DFT results

r²SCAN predicts that interstitial H in the GeO2/Ge(001) interface region (interface 2, 7.7 Å deep in Ge, 2 bonded Ge neighbours when charged +1, 1 when charged -1) (remark: one site in one model; a metastable level in HSE06; the same calculation in HSE06 missed its lab check) has a thermodynamic transition level ε(+1/0) relative to the Ge valence band maximum of 0.23 eV.